{"formula": "1T-RhTe2", "xc": "r2SCAN+rVV10", "square root of the per-axis mean-square displacement (MSD) of Rh at 298 K [Å]": 0.093, "square root of the per-axis mean-square displacement (MSD) of Te at 298 K [Å]": 0.097}